DFT results

- distorted cubic TaN(100) without adsorbates, surface Ta atom (bonded to 5 N, and to C of the adsorbate; 2.6 Å below the adsorbate-free surface's top heavy atom) beside reacted CF2 (split into C (on N and Ta) and 2 × F (on Ta)), 0.65 nm⁻² coverage: PBEsol ΔSCF on r²SCAN+rVV10 geometries (remark: its lab check passed, but had no case like this; the thin slab distorts; the surface is metastable, as it has a lower form; the slab is probably too thin, so it may be 0.4 eV off; other products may be lower) binding energy offset of the tantalum 4f7/2 photoemission peak from the substrate's own peak -0.63 eV